BaSrPt8B2 [P6/mmm] by r²SCAN+D3(BJ) -> near-Fermi-level density of states (DOS, window half-width ≈ 0.4 eV) 0.480 states/eV per atom
NiPtCoFe [I-4m2, no. 119] by r2SCAN meta-GGA -> V/N 12.3 Å^3/atom
Pd2PtTe3Se3 [R3, no. 146], 2D slab, 4 layers by r²SCAN+rVV10 (remark: doubtful) -> workfunction 4.62 eV
SnPbS2 [C2/m, no. 12] by HSE06 hybrid DFT -> computed bandgap 0.17 eV; vs measured: SnPbS2 (Pnma): optical gap = 1.05 eV
thortveitite-type In2Si2O7, W incorporated on the In sublattice (W_In), 1 in 6 by DFT (PBEsol) -> ΔE_sub 2.24 eV
GaYSe2(11-20) slab [R-3m, no. 166], 8.1 Å film by HSE06 hybrid DFT -> computed direct gap E_g,dir 2.067 eV
Zn3Pt3Sc2Zr [Amm2, no. 38] by DFT-LDA -> V/N 16.5 Å^3/atom
SnRh3 [Pm-3m, no. 221], Zn incorporated on the Sn sublattice (Zn_Sn), 1 in 8 by r²SCAN+SOC (remark: doubtful) -> ΔE_sub 0.69 eV
CuRu3Ti4 [Pmmm, no. 47], Ta incorporated on the Ti sublattice (Ta_Ti) (next to 4 Cu and 4 Ru), 1 in 16 by rev-vdW-DF2 -> near-Fermi-level density of states (DOS, window half-width ≈ 0.4 eV) 0.580 states/eV per atom
AgPt2Y5 [I4/mcm, no. 140], neutral Pt vacancy (V_Pt), 32-atom cell by DFT (PBEsol) (remark: doubtful: it relaxed to a cell whose proportions differ from the given one's by over 8%) -> near-Fermi-level density of states (DOS, window half-width ≈ 0.4 eV) 1.093 states/eV per atom
wurtz-stannite ZnAg2SiS4, Ge incorporated on the Si sublattice (Ge_Si), 1 in 4 by mBEEF (remark: doubtful: it includes the strain energy of another functional's geometry) -> ΔE_sub 1.03 eV
YAP (AlYO3), Pd incorporated on the Al sublattice (Pd_Al), 25% Pd by GW (G₀W₀@r²SCAN) (remark: doubtful) -> computed largest gap near E_F 2.694 eV
Ni4HfSi2 [P42/mnm, no. 136] by HSE06 hybrid DFT -> near-Fermi-level density of states (DOS, window half-width ≈ 0.4 eV) 0.517 states/eV per atom
Al4AuPd3Ca2 [P-4m2, no. 115], Zr incorporated on the Ca sublattice (Zr_Ca), 1 in 8 by r2SCAN meta-GGA -> cell length a 4.312 angstrom, unit-cell edge length c 10.20 angstrom, mean dopant–neighbour distance over the 16 closest atoms 3.270 angstrom, volume change per atom -1.607 %
AuCs4HCl2 [P2/m, no. 10], O incorporated on the Cl sublattice (O_Cl) (site 1 of 2), 1 in 8 by r²SCAN+rVV10 -> cell spin magnetic moment 1 Bohr magnetons, maximum spin magnetic moment on a single atom 0.942 Bohr magnetons
Pd3Fe2Mn2 [Imm2, no. 44] by r2SCAN meta-GGA (remark: doubtful: it relaxed to a cell whose proportions differ from the given one's by over 8%) -> net magnetization 2.06 Bohr magnetons per atom
haydeeite (MgH6Cu3O6Cl2) by HSE06 hybrid DFT -> computed largest gap near E_F 3.797 eV, computed highest occupied to lowest unoccupied eigenvalue gap 3.797 eV, maximum spin magnetic moment on a single atom 0.768 Bohr magnetons
AgZnSr8 [Cmmm, no. 65] by DFT-LDA -> near-Fermi-level density of states (DOS, window half-width ≈ 0.4 eV) 1.119 states/eV per atom
Pb8S3SeTe4 [R-3m], neutral Te vacancy (site 1 of 2), 32-atom cell by HSE06 hybrid DFT -> computed largest gap near E_F 0.366 eV, computed highest occupied to lowest unoccupied eigenvalue gap 0.366 eV
Hf3GeCN [P-3m1, no. 164] by DFT-LDA -> near-Fermi-level density of states (DOS, window half-width ≈ 0.4 eV) 0.317 states/eV per atom
ordered Hf0.5Ti0.5N [P63/mmc, no. 194], neutral Ti-on-Hf antisite defect (Ti_Hf), 32-atom cell by WC -> near-Fermi-level density of states (DOS, window half-width ≈ 0.4 eV) 0.203 states/eV per atom
YHfZn6 [P-6m2] by DFT (PBEsol) -> V/N 16.4 Å^3/atom
SrAsO3 [C2/m, no. 12] by HSE12s -> computed bandgap 1.54 eV
PtMg2Sr(11-20) slab [R3m, no. 160], 6.9 Å film by r2SCAN meta-GGA -> workfunction 2.82 eV
Zn4AgLa5(110) slab [P4/mmm, no. 123], 10.5 Å film by DFT-LDA (remark: doubtful: it includes the strain energy of another functional's geometry) -> surface energy γ 0.95 J m⁻²
Co5Ti3 [Pbam, no. 55], neutral Ti vacancy (V_Ti) (10-fold site), 32-atom cell by SOGGA -> near-Fermi-level density of states (DOS, window half-width ≈ 0.4 eV) 1.039 states/eV per atom, spin polarization ratio near the Fermi energy -27.11 %, cell spin magnetic moment 11.93 Bohr magnetons, maximum spin magnetic moment on a single atom 1.890 Bohr magnetons
CsICl6(11-20) slab [R-3m, no. 166], 20.0 Å film by HSEsol -> E_vac − E_CBM 4.65 eV
ordered InSbSe1.5Te1.5 [P1, no. 1] by SevenNet-l3i5 (machine-learned potential) (remark: doubtful: it includes the strain energy of another functional's geometry) -> formation energy per atom -0.29 eV per atom
NiCo3O8 [R-3m, no. 166], 2D slab, 2 layers by HSE06 hybrid DFT -> maximum spin magnetic moment on a single atom 1.066 Bohr magnetons
AlHg2LiSe4 [I-4, no. 82], Zn incorporated on the Hg sublattice (Zn_Hg) (site 1 of 2), 1 in 10 by HSE06 hybrid DFT -> computed largest gap near E_F 2.000 eV, computed highest occupied to lowest unoccupied eigenvalue gap 2.000 eV
TaVO4 [I41md, no. 109], Zr incorporated on the Ta sublattice (Zr_Ta), 1 in 6 by revM11 -> cell spin magnetic moment 11 Bohr magnetons, maximum spin magnetic moment on a single atom 1.888 Bohr magnetons
Heusler AlCo2Ti, Sc incorporated on the Ti sublattice (Sc_Ti), 1 in 8 by DFT (PBEsol) -> near-Fermi-level density of states (DOS, window half-width ≈ 0.4 eV) 0.570 states/eV per atom, spin polarization ratio near the Fermi energy 37.86 %, cell spin magnetic moment 6.702 Bohr magnetons, maximum spin magnetic moment on a single atom 0.520 Bohr magnetons